Simulation summary

Task: estimate the DFT-HSE06 result for the Sbᵢ⁰ defect in In₃Ga₃P₄Sb₂ in P1, #1 (36-atom supercell).
Answer: density of states within about 0.4 eV of the Fermi level 0.084 states/eV per atom

Task: estimate the mBEEF result for the Zn_Ag defect (next to 4 Ag and 8 Al) in Ag₃Al₅ in P4̄m2, #115 (on 1 of 12 sublattice sites) (remark: doubtful).
Answer: density of states within about 0.4 eV of the Fermi level 0.357 states/eV per atom